Calculated properties

| Compound | System | Theory | Remark | Initial-state contribution to the Ga 1s binding energy shift from the average over Ga atoms in the defect-free film [eV] | Initial-state chemical shift of the Ga 1s XPS binding energy from the same atom's defect-free value [eV] |
|---|---|---|---|---|---|
| low-density a-InGaZnO4 (ρ = 5.53 g/cm³) | Ga atom (bonded to 4 O; 3.36 Å from the defect) at interstitial H (charge -1; as H on metal; nearest metals Zn at 1.7 Å, In at 1.9 Å, Ga at 3.1 Å, Ga at 3.4 Å and Zn at 3.4 Å) | r2SCAN | not checked against measurements; a learned potential made the glass; usually not the lowest form at this charge; without the cell's charged background, about 0.2 eV higher per unit of positive charge; with the core hole its sign may differ | -0.07 | -0.20 |